Crystal  System  Theory  Remark  Result
Al1 N1  nitrogen-silicon pair (Nᵢ–Si(Al)), charge -1, spin 1/2, about C1 symmetry, nucleus: Si with 4 N at 1.71 to 1.85 Å, part of the defect and with the most spin  PBEsol on HSE06 geometries  this charge is never the stable one  ∫(ρ↑ − ρ↓) dV over the atom's Voronoi cell 0.277 electrons
α-cristobalite SiO2(101) with 4.9 single silanols per nm²  reaction B-O-H* + InMe3 → B-O-InMe2* + CH4 (next cycle's ligand exchange; following O-H* + BCl3 → O-BCl2* + HCl and then O-BCl2* + H2O → O-BCl(OH)* + HCl and then O-BCl(OH)* + H2O → O-B(OH)2* + HCl; the grafted B is bonded to one O of the surface), 1.63 nm² cell  rev-vdW-DF2//r2SCAN+rVV10  not checked against measurements  energy of adsorption of the unreacted species (exothermic taken as negative) -0.69 eV; energy of the separated products relative to the separated reactants for the best site identified -1.82 eV